Crystal	Symmetry	Case	Theory	Result
YHPo	P-6m2, No. 187	temperature: 300, bands: hse06, carriers: holes, doping: 19	strained cells' levels (r2SCAN, without spin-orbit coupling)	holes' deformation potential 2.1 eV
In3SbTe3	R3m, No. 160	temperature: 300, bands: hse06, carriers: holes, doping: 19	strained cells' levels (r2SCAN, without spin-orbit coupling)	holes' deformation potential 2.2 eV
magnesium phosphide	P-3m1, No. 164	temperature: 300, carriers: holes, doping: 19	r²SCAN	holes' deformation potential 3.9 eV; electronic permittivity, as AMSET was given it 7.8; static permittivity, as AMSET was given it 20.4; polar phonon's effective energy 39 meV; longitudinal modulus, as AMSET was given it 106 GPa
Sr3BiN	Pm-3m	-	strained cells' levels (r2SCAN, without spin-orbit coupling)	holes' deformation potential 2.6 eV
germanium diphosphide	Pbam, No. 55	temperature: 300, bands: hse06, carriers: holes, doping: 19	strained cells' levels (r2SCAN, without spin-orbit coupling)	holes' deformation potential 2.3 eV
LiSbTe2	R-3m, No. 166	temperature: 600, carriers: holes, doping: 19	r²SCAN	holes' deformation potential 2.3 eV; electronic permittivity, as AMSET was given it 17.3
Be2PdS3	P-4m2	-	strained cells' levels (r2SCAN, without spin-orbit coupling)	holes' deformation potential 0.6 eV
o-silicon diphosphide	Pnma, No. 62	temperature: 300, bands: hse06, carriers: holes, doping: 19	strained cells' levels (r2SCAN, without spin-orbit coupling)	holes' deformation potential 2.2 eV
niobium tetrachloride	C2/m, No. 12	-	strained cells' levels (r2SCAN, without spin-orbit coupling)	holes' deformation potential 1.3 eV